Q: What does ωB97M-V/C-PCM//B3LYP-D4 with no outer waters and a literature proton hydration energy give for [BiF(H2O)7]²⁺ = [BiF(OH)(H2O)3]⁺ + 3 H2O + H⁺ (aqueous) (remark: the same calculation in ωB97M-V/SMD missed its lab check)?
A: The acid dissociation constant (pKa) at 25 °C is -2.8.

Q: What does ωB97M-V/C-PCM//B3LYP-D4 with no outer waters and a literature proton hydration energy give for the acid dissociation [In(H$_3$SiO$_4$)(H$_2$O)$_5$]²⁺ ⇌ [In(H$_3$SiO$_4$)(OH)(H$_2$O)$_4$]⁺ + H⁺ in water (ligand, in any protonation state: silicate) (remark: the same calculation in ωB97M-V/SMD missed its lab check)?
A: The acid dissociation constant (pKa) at 25 °C is -5.1.

Task: estimate the ωB97M-V/SMD//B3LYP-D4 with no outer waters and a literature proton hydration energy result for the solution equilibrium CH$_4$O$_3$S ⇄ CH$_3$O$_3$S⁻ + H⁺ (solvent: water) (ligand, in any protonation state: methanesulfonate) (remark: this method missed its lab check; the method's mean absolute error on like measurements is 3.0 log units).
Answer: acid dissociation constant (pKa) at 25 °C -6.4 and ΔG°_rxn(25 °C) -36.6 kJ/mol

Q: What does ωB97M-V/C-PCM//B3LYP-D4 with no outer waters and a literature proton hydration energy give for the aqueous equilibrium [Ni(C4H5O6)(H2O)4]⁺ + H2O ⇌ [Ni(C4H4O6)(H2O)5] + H⁺ (ligand, in any protonation state: L-tartrate) (remark: the same calculation in ωB97M-V/SMD missed its lab check)?
A: The acid dissociation constant (pKa) at 25 °C is -1.2.

Task: estimate the ωB97M-V/SMD//B3LYP-D4 with no outer waters and a literature proton hydration energy result for the aqueous equilibrium [LaF4(H2O)3]⁻ ⇌ [LaF4(OH)]²⁻ + 2 H2O + H⁺ (remark: this method missed its lab check; the method's mean absolute error on like measurements is 4.1 log units).
Answer: acid dissociation constant (pKa) at 25 °C 13.7 and ΔG°_rxn(25 °C) 78.1 kJ/mol

Q: What does PBE0-D3(BJ)/SMD//B3LYP-D4 with no outer waters and a literature proton hydration energy give for the aqueous acid–base equilibrium C$_3$H$_8$NO$_2$S⁺ ⇌ H⁺ + C$_3$H$_7$NO$_2$S (ligand, in any protonation state: L-cysteinate) (remark: the same calculation in ωB97M-V/SMD missed its lab check; the method's mean absolute error on like measurements is 3.8 log units)?
A: The acid dissociation constant (pKa) at 25 °C is 1.9.

Q: What does ωB97M-V/SMD//B3LYP-D4 with 12 explicit outer waters give for the aqueous equilibrium [VO(O2)(OH)(H2O)2] ⇌ [VO(O2)(OH)2]⁻ + H2O + H⁺ (ligand, in any protonation state: peroxide) (remark: this method missed its lab check; the method's mean absolute error on like measurements is 1.6 log units)?
A: The acid dissociation constant (pKa) at 25 °C is 2.6 and the ΔG°_rxn(25 °C) is 14.8 kJ/mol.

Q: What does ωB97M-V/SMD//B3LYP-D4 with 12 explicit outer waters give for the aqueous equilibrium C6H11N3O2²⁺ ⇌ C6H10N3O2⁺ + H⁺ (ligand, in any protonation state: L-histidinate) (remark: the method's mean absolute error on like measurements is 1.1 log units)?
A: The acid dissociation constant (pKa) at 25 °C is 1.4 and the ΔG°_rxn(25 °C) is 7.8 kJ/mol.